| formula | symmetry | case | theory | remark | result |
|---|---|---|---|---|---|
| NbWSe2Te2 | P3m1 | Te-site Br (Br(Te)) (site 1 of 4), 1-in-12 replacement | PBE | doubtful: the average over energy may be far from the value at the Fermi level itself, and can even change the other way | density of states within about 0.4 eV of the Fermi energy 0.485 states/eV per atom |
| Hf2Si2SeS | P4mm | S-site C (C(S)), 1-in-4 replacement | PBE | - | theoretical gap between the highest occupied and lowest unoccupied levels 0.000 eV |
| HfNb2VO8 | Pmmm | - | PBEsol | - | mean Nb–neighbor distance (6 nearest neighbors) 2.019 Å |
| WMoSi4 | Fddd | - | PBEsol | - | lattice parameter a 6.395 Å; b-axis length 6.400 Å; unit-cell parameter c 15.64 Å |
| rock salt NaBr | - | (001) slab, d_slab = 15.1 Å | HSE06@PBE | - | ionisation energy 7.25 eV |
| CdMgTe2 | I-42d | - | PBEsol | - | mean atomic volume 33.6 Å³/atom |
| TiGeO4 | I41md | - | PBE | - | E_form -2.29 eV atom⁻¹ |
| karrooite (MgTi2O5) | Cmcm | (001) slab, d_slab = 5.1 Å | PBE | - | CBM depth below vacuum 3.29 eV |